compound & space group & method & net magnetization [μB/atom] \\
\hline
AcInO$_{3}$ & No. 62 & hybrid DFT (HSE06) & 0.00 \\